| Compound | Space group | Theory | Result | expt. |
|---|---|---|---|---|
| Fe₄N | Pm-3m, cubic | DFT (PBEsol) | density 7.782 g/cc; average distance from each atom to its closest neighbor 2.003 Å; lattice constant a 3.700 Å; mean first-shell distance at the Fe site 2.361 Å | density = 7.21 g/cm³ (roaldite, γ'), a = 3.788 Å (cubic, Fe4N type, 5.69% N) |
| AlInO₃ | Pm-3m, cubic | DFT (PBE) | density 6.158 g/cc; average distance from each atom to its closest neighbor 2.010 Å; lattice constant a 3.713 Å; average of the 12 shortest interatomic distances from the In site 2.625 Å | - |